Calculated properties

Co1 Hf1 Ru1 Zr1 (F4̄3m, cubic) by PET-OMat-S (machine-learned potential) → E_form -0.51 eV per atom